Simulation summary

BaMn2Ge2 (space group I4/mmm, #139), ε_biax = +1% in the (001) plane; PBEsol; relative change in the (001) interplanar spacing -1.459 %